First-principles data

- Ni<sub>6</sub>Rh<sub>2</sub>Zn in C2/m: DFT (r2SCAN) rigidity modulus 91.3 GPa, Young's modulus 240 GPa, ν 0.31, mass per unit volume 9.89 g/cm^3, K 212 GPa, elastic anisotropy (universal index) 0.87
- C<sub>12</sub>H<sub>6</sub>N<sub>2</sub>O<sub>2</sub>S<sub>2</sub> in P2<sub>1</sub>/c: r2SCAN+rVV10 rigidity modulus 7.9 GPa, Young's modulus 20.6 GPa, ν 0.30, mass per unit volume 1.71 g/cm^3, K 15.0 GPa, elastic anisotropy (universal index) 7.1
- MoTiBa2O6 in I4/mmm, No. 139: r2SCAN+U rigidity modulus 92.9 GPa, Young's modulus 237 GPa, ν 0.28, mass per unit volume 6.47 g/cm^3, K 176 GPa, elastic anisotropy (universal index) 0.24
- Mg<sub>4</sub>Ni<sub>5</sub>Bi<sub>4</sub> in R3m: DFT (r2SCAN) rigidity modulus 36.6 GPa, Young's modulus 95.4 GPa, ν 0.30, mass per unit volume 8.45 g/cm^3, K 80.5 GPa, elastic anisotropy (universal index) 0.25
- Pd<sub>3</sub>Zn<sub>3</sub>Si in R-3m: DFT (r2SCAN) rigidity modulus 36.3 GPa, Young's modulus 100 GPa, ν 0.38, mass per unit volume 8.51 g/cm^3, K 142 GPa, elastic anisotropy (universal index) 6.6
- MgPd<sub>2</sub>Al<sub>9</sub> in I4<sub>1</sub>/amd: DFT (r2SCAN) rigidity modulus 34.3 GPa, Young's modulus 92.0 GPa, ν 0.34, mass per unit volume 3.96 g/cm^3, K 96.2 GPa, elastic anisotropy (universal index) 0.08
- HfZrAl<sub>2</sub> in Amm2: DFT (r2SCAN) rigidity modulus 78.3 GPa, Young's modulus 193 GPa, ν 0.23, mass per unit volume 7.00 g/cm^3, K 119 GPa, elastic anisotropy (universal index) 0.66
- Ba<sub>3</sub>Ca<sub>12</sub>Mg in P4/mmm: DFT (r2SCAN) rigidity modulus 6.2 GPa, Young's modulus 16.3 GPa, ν 0.32, mass per unit volume 2.10 g/cm^3, K 14.7 GPa, elastic anisotropy (universal index) 9.4
- Mn<sub>3</sub>Cr<sub>2</sub>Si<sub>3</sub>O<sub>12</sub> garnet: r2SCAN+U rigidity modulus 78.3 GPa, Young's modulus 204 GPa, ν 0.30, mass per unit volume 4.43 g/cm^3, K 169 GPa, elastic anisotropy (universal index) 0.10
- La<sub>2</sub>Pd<sub>3</sub>AuZn<sub>4</sub> in P-4m2: DFT (r2SCAN) rigidity modulus 11.8 GPa, Young's modulus 34.1 GPa, ν 0.44, mass per unit volume 8.90 g/cm^3, K 93.0 GPa, elastic anisotropy (universal index) 2.6
- Sr2AuIn3 in Cm: DFT (r2SCAN) rigidity modulus 24.9 GPa, Young's modulus 63.2 GPa, ν 0.27, mass per unit volume 7.05 g/cm^3, K 45.5 GPa, elastic anisotropy (universal index) 0.37
- rock-salt NdP: DFT (r2SCAN) rigidity modulus 56.4 GPa, Young's modulus 138 GPa, ν 0.22, mass per unit volume 5.65 g/cm^3, K 82.4 GPa, elastic anisotropy (universal index) 0.54 [experiment: density 5.847 g/cm³ (X-ray)]
- Pt<sub>2</sub>S<sub>3</sub> in R-3m: r2SCAN+rVV10 rigidity modulus 38.7 GPa, Young's modulus 95.3 GPa, ν 0.23, mass per unit volume 8.97 g/cm^3, K 39.3 GPa, elastic anisotropy (universal index) 3.5
- Ca<sub>2</sub>AgZn in Amm2: DFT (r2SCAN) rigidity modulus 15.3 GPa, Young's modulus 40.2 GPa, ν 0.32, mass per unit volume 3.96 g/cm^3, K 36.0 GPa, elastic anisotropy (universal index) 0.58
- ZnSnSbP in Cc: r2SCAN+rVV10 rigidity modulus 34.3 GPa, Young's modulus 86.8 GPa, ν 0.26, mass per unit volume 5.31 g/cm^3, K 61.3 GPa, elastic anisotropy (universal index) 0.55
- Sr<sub>2</sub>MgBiSb in Cmc2<sub>1</sub>: r2SCAN+rVV10 rigidity modulus 20.1 GPa, Young's modulus 50.0 GPa, ν 0.24, mass per unit volume 5.14 g/cm^3, K 29.8 GPa, elastic anisotropy (universal index) 1.3